{"compound": "Ga3In3Mg", "space_group": "R-3", "method": "DFT-r2SCAN", "formation energy per atom [eV/atom]": 0.04}
{"compound": "AlNi4Mn3", "space_group": "I4/mmm", "method": "DFT-r2SCAN", "formation energy per atom [eV/atom]": -0.38}
{"compound": "MgTl2GeCl6", "space_group": "R-3", "method": "r²SCAN+rVV10", "formation energy per atom [eV/atom]": -1.43}
{"compound": "C10H18N8O14U", "space_group": "P-1", "method": "r²SCAN+rVV10", "formation energy per atom [eV/atom]": -0.47}
{"compound": "V8Cr2Co", "space_group": "C2/m", "method": "DFT-r2SCAN", "formation energy per atom [eV/atom]": -0.04}
{"compound": "AlCuPdZr", "space_group": "F-43m", "method": "DFT-r2SCAN", "formation energy per atom [eV/atom]": -0.62}
{"compound": "Pu3ZnK2O12", "space_group": "P-1", "method": "DFT-r2SCAN", "formation energy per atom [eV/atom]": -2.31}
{"compound": "Ce2LiNa3O6", "space_group": "C2/m", "method": "DFT-r2SCAN", "formation energy per atom [eV/atom]": -2.68}